Calculated properties

At the r²SCAN+U level, MgNb4VO12 (P1) shows an electron density-of-states effective mass of 3.7 m_0, a NC (300 K) of 1.8e+20 cm⁻³, a ΔE to next CB (same spin) of 0.04 eV, an effective mass of holes of 35 m_0, a mh* (DOS) of 18 m_0 and an effective DOS Nv (T = 300 K) of 1.9e+21 cm⁻³.